First-principles data

formula & functional & remark & point-defect segregation energy from bulk CoSi$_2$ (negative if exothermic) [eV] \\
\hline
diffusion of the pair of substitutional Al and a vacancy on Si sites along the Σ11 (113)[1-10] symmetric tilt grain boundary in fluorite CoSi2 & PBEsol & not checked against measurements & -2.42 \\